Simulation summary

Within r2SCAN+U, EuO4PrTi [P4/nmm] is found to have a formation energy of -3.15 eV per atom.
Ca3Ni5 [P6_3/mmc] was studied in r2SCAN, where its formation energy equals -0.07 eV per atom.
Within r2SCAN, MgAl2Se4 [R-3m] is found to have a formation energy of -1.14 eV per atom.
CaMn3O4 [Pmn2_1] was studied in HSE06, where its formation energy equals -2.16 eV per atom.